Simulation summary

| Crystal | Symmetry | System | Functional | Remark | Result |
|---|---|---|---|---|---|
| Ag2PbHgSe2S2 | C2 | (201) facet | r2SCAN+rVV10 | - | surface energy 0.4 J/m² |
| Gd4O4(BO3)Cl | P2_1/c | - | r2SCAN meta-GGA | - | magnetic moment 0.0 μB per atom |
| PbMgI4 | P2/m | - | r2SCAN+rVV10 | - | density 5.31 g/cm³; energy above competing phases 19 meV/atom; cohesive energy 2.75 eV/atom |
| Ag2HgSnTeS3 | Cm | - | HSE06 hybrid DFT | - | calculated least direct gap 0.66 eV; calculated band gap with spin-orbit coupling 0.65 eV |
| Mn3WO6 | R-3 | (11-20) facet | r2SCAN+U | - | adsorption energy of CO on a metal or metalloid ion -0.56 eV |
| Pt2HfSi | Pnma | - | r2SCAN meta-GGA | - | volume 16 Å³ per atom |
| CdZn3O4 | Pmn2_1 | - | r2SCAN meta-GGA | - | magnetic moment 0.0 μB per atom |
| Ti6ZnSb | P-6m2 | - | r2SCAN meta-GGA | the magnetic order is undecided | magnetic moment 0.0 μB per atom |